Relaxed structures from a DFT study of the aqueous cleavage of the Zn-Se bond of Zn(OH)(H2O)2-SeH (a cluster model of ZnSe) by HBr; 3 further explicit waters, its parts already together

They can include metastable forms and fragments. Learned potentials proposed many of the starting structures.

The reactants' complex (1 Br, 13 H, 6 O, 1 Se and 1 Zn atoms, singlet), relaxed in B3LYP-D4 in a continuum of water:
22
pbc="F F F"
O 0.932 2.221 -1.004
Zn 0.414 0.29 -1.535
O 1.63 -0.609 -0.123
O -1.395 0.297 -0.608
Se 0.585 -0.512 -3.765
Br 0.034 -2.813 1.72
O 1.544 1.592 1.538
O -2.181 -2.27 -0.702
O -0.846 0.379 2.069
H 1.662 2.598 -1.52
H 1.181 -1.337 0.375
H 1.842 0.068 0.562
H -1.783 -0.618 -0.69
H -1.284 0.433 0.368
H -0.731 0.03 -4.153
H -1.541 -2.577 -0.02
H 2.045 2.012 2.253
H 0.692 1.277 1.925
H 1.23 2.212 -0.057
H -1.865 -2.664 -1.531
H -1.516 0.575 2.743
H -0.65 -0.583 2.157

The products' complex (1 Br, 13 H, 6 O, 1 Se and 1 Zn atoms, singlet), relaxed in B3LYP-D4 in a continuum of water:
22
pbc="F F F"
O 1.358 -0.675 0.734
Zn 1.206 1.311 0.418
O -0.216 1.463 -1.029
O 0.102 1.973 1.979
Se 2.419 -1.959 -2.087
Br 3.24 2.458 0.042
O -0.744 -0.985 -1.91
O -2.098 0.558 2.137
O -1.191 -1.58 0.708
H -2.833 0.986 1.671
H -0.457 0.579 -1.435
H 0.013 2.051 -1.767
H 0.55 1.935 2.839
H -0.761 1.457 2.079
H 2.829 -0.632 -2.582
H 0.458 -1.085 0.837
H -1.254 -1.148 -2.72
H 0.164 -1.358 -2.074
H -1.877 -0.243 1.602
H 1.746 -1.115 -0.077
H -1.215 -1.495 -0.276
H -1.44 -2.494 0.912

An intermediate (1 Br, 13 H, 6 O, 1 Se and 1 Zn atoms, singlet), relaxed in B3LYP-D4 in a continuum of water:
22
pbc="F F F"
O 0.714 -0.568 -1.379
Zn -0.715 0.944 -1.288
O -0.803 1.218 0.766
O -1.1 -2.509 -0.613
Se -2.855 0.085 -2.02
Br 0.42 2.917 -2.141
O 2.157 -0.319 0.893
O 1.633 2.461 1.045
O -0.383 -1.269 1.742
H 1.921 3.146 1.669
H -0.727 0.332 1.211
H 0 1.717 1.049
H -1.823 -1.991 -1.032
H -1.266 -3.437 -0.838
H -2.384 -0.227 -3.381
H 0.232 -1.41 -1.21
H 2.095 0.65 1.03
H 1.342 -0.478 -0.61
H 1.626 2.886 0.167
H 1.397 -0.686 1.39
H -0.79 -1.62 2.549
H -0.69 -1.843 1.002

The products' complex (1 Br, 13 H, 6 O, 1 Se and 1 Zn atoms, singlet), relaxed in B3LYP-D4 in a continuum of water:
22
pbc="F F F"
O -0.224 2.439 -1.26
Zn 0.674 0.86 -0.059
O -1.058 -0.29 -0.682
O -0.523 1.54 1.604
Se 0.96 -3.254 -1.343
Br 2.696 2.193 0.564
O 1.2 -0.932 1.054
O -2.434 -0.424 1.707
O 1.54 -0.005 -1.854
H -3.378 -0.22 1.797
H -1.656 -0.446 0.086
H 1.126 -1.705 0.437
H 0.003 1.654 2.411
H -1.225 0.883 1.827
H -0.494 -3.313 -1.586
H 0.426 3.09 -1.57
H -0.752 -1.176 -0.952
H 2.128 -0.922 1.339
H -2.285 -1.212 2.253
H -0.644 2.096 -2.066
H 1.419 -0.991 -1.821
H 2.5 0.133 -1.886
